Mg3MnFe2Pt6 [Cmmm]
functional: LDA
remark: not the ground state; doubtful: it includes the strain energy of another functional's geometry
mixing energy relative to MgFePt$_2$ and MgMnPt$_2$ in the P4/mmm structure: 14.55 meV/atom